Calculated properties

Compound; Functional; Remark; Thermochemical reaction threshold ΔE(0 K) [eV]
e + IrOF₃ → F + IrOF₂+ + 2e (dissociative ionization, gas phase); ωB97M-V//ωB97X-D3(BJ); not checked against measurements; 13.37
the gas-phase dissociative ionization e⁻ + OsOF3 → OsF3⁺ + O + 2 e⁻; ωB97M-V//ωB97X-D3(BJ); "not checked against measurements; unsure, as CCSD(T) disagrees"; 14.85
gas-phase dissociative ionization e⁻ + SiF2(NEt2) → SiF2 + NEt2⁺ (rearranged) + 2 e⁻; r²SCAN-D4//ωB97X-D3(BJ); not checked against measurements; 7.38
gas-phase ion-pair formation e⁻ + AlEtCl2 → AlCl2⁻ + C2H5⁺ + e⁻; r²SCAN-D4//ωB97X-D3(BJ); not checked against measurements; 9.22
gas-phase dissociative ionization e⁻ + AlMe(NEtMe) → Al(NEtMe)⁺ + CH3 + 2 e⁻; B2GP-PLYP-D3(BJ)//ωB97X-D3(BJ); not checked against measurements; 9.34
gas-phase dissociative electron attachment e⁻ + cyclohexanone → C6H9O (SMILES O=C1[CH]CCCC1) + H⁻; PBE0-D3(BJ)//ωB97X-D3(BJ); not checked against measurements; 3.07
the gas-phase dissociative ionization e⁻ + W(CO)4(NH3) → W(CO)4 + NH3⁺ + 2 e⁻; PBE0-D3(BJ)//ωB97X-D3(BJ); not checked against measurements; 11.56
gas-phase dissociative ionization e⁻ + SiCl3(OMe) → SiCl3 + OCH3⁺ (rearranged) + 2 e⁻; PBE0-D3(BJ)//ωB97X-D3(BJ); not checked against measurements; 12.07